First-principles data

Crystal & Space group & Functional & Remark & Result \\
\hline
SnSiGe5C & Pm & LDA & - & calculated band gap 0.00 eV \\
PdIn3 & Cmcm & SG4 & doubtful: it relaxed to a cell whose proportions differ from the given one's by over 8% & density of states within about 0.2 eV of the Fermi level 0.339 states/eV per atom \\
Zr5W & C2/m & HSE06 & - & lowest optical phonon at the zone centre (negative if imaginary) -70.14 cm⁻¹ \\
NiInAs & P4/nmm & PBEsol & - & lowest optical phonon at the zone centre (negative if imaginary) -28.07 cm⁻¹ \\